DFT results

sodium bismuth titanate (No. 44), in the unit cell of NaBiHf₂O₆
functional: PBEsol
calculated band gap E_g: 2.64 eV
experimental value: unstrained Na0.5Bi0.5TiO3 (alloy, R3c): optical gap 3.03 eV (ceramic, direct-gap Tauc plot, UV-visible Tauc plot)

ordered Mg₀.₂₅Cd₀.₇₅At₂ (No. 121)
functional: rVV10
formation energy per atom: -0.68 eV atom⁻¹

SnAgNa₂ (No. 216)
functional: PET-OMAD-S (machine-learned potential)
bulk modulus B: 36 GPa

InSc₄GeC₂ (No. 187)
functional: r²SCAN
a: 3.333 Å
cell length c: 14.64 Å
crystallographic density D_x: 4.614 g/cm³
average nearest-neighbour interatomic distance: 2.487 Å

ordered Ge₀.₁₂₅Si₀.₈₇₅ (No. 38)
functional: HSE06
calculated min. direct gap: 1.205 eV

ZrTiSnS6 (P3m1)
functional: rVV10
remark: without LO-TO splitting
highest optical phonon frequency at Γ: 348 cm^-1

hexagonal InSc₃ (No. 194)
functional: r2SCAN-L
electronic DOS in a window of about ±0.2 eV centered on the Fermi energy: 1.865 states/eV per atom

BiAuCaSr (No. 216)
functional: PBE0
calculated min. direct gap: 0.895 eV

L10 IrTa
functional: HSE06
remark: without LO-TO splitting
highest optical phonon frequency at Γ: 179 cm^-1

GaPdLa (No. 12)
functional: LDA
electronic DOS in a window of about ±0.2 eV centered on the Fermi energy: 0.682 states/eV per atom

ordered Mg₀.₅Zn₀.₅Zr₂ (No. 123)
functional: LDA
remark: doubtful: it relaxed to a cell whose proportions differ from the given one's by over 8%
formation energy per atom: -0.09 eV atom⁻¹

Be3MgCd2Se6 (C2)
functional: TM
hole eff. mass (directional harmonic avg.): 0.384 m_0
formation energy referenced to the P4̄m2 phases of BeMgSe₂ and BeCdSe₂: -0.921 meV atom⁻¹

Ge₂As₂Te₅ (No. 164)
functional: rVV10
remark: without LO-TO splitting
highest optical phonon frequency at Γ: 176 cm^-1

AgCu₂Mo (No. 123), in the unit cell of MoPt₂Ag
functional: PBEsol
ρλ along the c-axis: 19.47 10⁻¹⁶ Ω m²

AuCaSrP (No. 216)
functional: evGW0@r2SCAN
calculated min. direct gap: 1.068 eV

ZrGa₂ZnN₄ (No. 82)
functional: r2SCAN+D3(BJ)
m_e*: 0.40 m_0